compound; space group; system; theory; remark; result
Na3LiNpO5; Cm, no. 8; -; PBEsol+SOC; -; "highest spin magnetic moment among all atomic sites 0.963 Bohr magnetons; maximum absolute site-resolved orbital moment m_orb 0.620 Bohr magnetons; ΔE_mix vs. I4/m Na4NpO5 and I4/m Li4NpO5 10.58 meV/atom"
CaRhSiN; P4/nmm; -; DFT (r2SCAN); -; "cell length a 3.888 angstrom; lattice parameter c 8.271 angstrom"
KNaZnSe2; -; (001) film, thickness ≈ 8 Å, indices referred to the ordered cell, S substituted for the outermost Se; HISS; -; ionization potential (IP) 5.52 eV
HfCoSn; P-62c; neutral Sn-on-Co antisite (10-fold site), 36-atom cell; WC; -; density of electronic states g(E) within roughly 0.4 eV on either side of the Fermi level 0.441 states/eV per atom
Cu2ZnO3 (100) surface; Pmmn, no. 59; d_slab = 3.9 Å; vdW-DF3-opt2; -; E_vac − E_CBM 5.56 eV
Au4Ag4Sn (110) surface; I4/mmm, no. 139; d_slab = 12.6 Å; DFT (r2SCAN); doubtful; density of electronic states g(E) within roughly 0.2 eV on either side of the Fermi level 0.246 states/eV per atom
ScMn4Al8; I4/mmm; neutral Mn vacancy, 26-atom cell; HISS; -; density of electronic states g(E) within roughly 0.4 eV on either side of the Fermi level 0.305 states/eV per atom
Cs2AgVS4; Fddd, no. 70; -; DFT (PBEsol); -; "computed largest Eg near the Fermi energy 1.385 eV; computed energy gap between occupied and unoccupied states 1.385 eV"
LuNiAl2; Cmcm, no. 63; -; DFT (LDA); doubtful: it includes the strain energy of another functional's geometry; ΔEf -0.67 eV per atom
Ba6GaSb2; P31m; neutral B interstitial, 27-atom cell, from the pure elements; hybrid DFT (HSE06); doubtful: it includes the strain energy of another functional's geometry; defect formation energy 0.93 eV
Hf2N2O; P2_1/m, no. 11; -; BEEF-vdW; doubtful: it includes the strain energy of another functional's geometry; ΔEf -2.13 eV per atom
Mn2Cl2BrI; Cm; neutral Cl vacancy (site 1 of 2), 24-atom cell; r²SCAN+rVV10; doubtful: the cell, or its vacuum, may be too small for this result; "average outward relaxation of the first-neighbor shell around the defect 0.424 angstrom; largest atomic shift in the host crystal 0.545 angstrom"
Cs4CrTe4 (110) surface; I-42m, no. 121; d_slab = 10.6 Å; DFT (r2SCAN); -; highest spin magnetic moment among all atomic sites 2.778 Bohr magnetons
TiCu2 (010) surface; Cmcm, no. 63; d_slab = 6.8 Å; SCAN+rVV10; -; density of electronic states g(E) within roughly 0.4 eV on either side of the Fermi level 0.651 states/eV per atom
Cd4HgS4Se (010) surface; Imm2, no. 44; d_slab = 8.3 Å; r²SCAN+SOC; doubtful: it includes the strain energy of another functional's geometry; γ_surf 0.38 J/m²
RhCu2In (100) surface; I-4m2, no. 119; d_slab = 3.9 Å; DFT (PBEsol); -; work function 4.42 eV
Cs2ReFBr5; I4mm, no. 107; -; r²SCAN+D3(BJ); not the ground state; highest spin magnetic moment among all atomic sites 1.618 Bohr magnetons
Sn4Ge3Si5; Pm, no. 6; Pb(Sn) (next to 2 Si and 2 Sn), 1/8 substitution; DFT (PBEsol); -; substitution energy 0.65 eV
Ta8Ag; I4/mmm; (110) surface, 13.6 Å film; WC; -; density of electronic states g(E) within roughly 0.2 eV on either side of the Fermi level 1.088 states/eV per atom
terbium oxide telluride (101) surface; I4/mmm, no. 139; d_slab = 7.4 Å; DFT (PBEsol); -; "nearest-neighbor distance averaged over all atoms 2.346 angstrom; z_max − z_min of the slab's atomic positions 5.733 angstrom; minimum nearest-neighbour distance 2.089 angstrom"
corundum-type Mg4Nb2O9; -; -; hybrid DFT (HSE06); -; computed electronic band gap 5.38 eV
Rb2CdF4 (001) surface; I4/mmm, no. 139; d_slab = 20.7 Å; LDA+SOC; -; E_vac − E_CBM 2.37 eV
Nb5IrRh4 (101) surface; P4/mmm, no. 123; d_slab = 11.2 Å; r²SCAN+D3(BJ); -; γ_surf 3.16 J/m²
Ti2Au2AlTl; P-4m2; -; DFT (r2SCAN); -; bulk modulus B 121 GPa